Computed values

formula  symmetry  system  theory  remark  result
ordered Mg0.5Zn0.5Se  P-4m2  P_Mg, an ordered alloy  HSE06  -  luminescence band width at 300 K for capture of a hole by the defect with charge 0 0.52 eV
ordered Mg0.75Cd0.25Te  P-43m  In_Mg, an ordered alloy  HSE06  a charge may not be stable; this method missed its lab check on levels  luminescence band width at 300 K for capture of a hole by the defect with charge 0 0.37 eV
ordered Mg0.25Zn0.75Se  P-43m  Pt_Zn, an ordered alloy  HSE06  -  luminescence band width at 300 K for capture of a hole by the defect with charge -1 0.48 eV
MgZnO2  Pmc21  Pd on Mg's site, an ordered alloy  DD-RSH-CAM  -  free-to-bound emission linewidth at 300 K (electron capture in charge state +1) 0.67 eV
hafnon (HfO4Si)  -  Re_Hf  DD-RSH-CAM  -  free-to-bound emission linewidth at 300 K (electron capture in charge state +1) 0.93 eV
ordered ZnSe0.25S0.75  P-43m  Ge_S, an ordered alloy  HSE06  -  luminescence band width at 300 K for capture of a hole by the defect with charge -1 0.38 eV
ordered Ga0.75Al0.25P  P-43m  Ti_Ga, an ordered alloy  HSE06  this method missed its lab check on levels  free-to-bound emission linewidth at 300 K (electron capture in charge state +1) 0.24 eV
ordered AlSb0.5As0.5  P-4m2  Zr_Al, an ordered alloy  DD-RSH-CAM  this method missed its lab check on levels  luminescence band width at 300 K for capture of a hole by the defect with charge 0 0.21 eV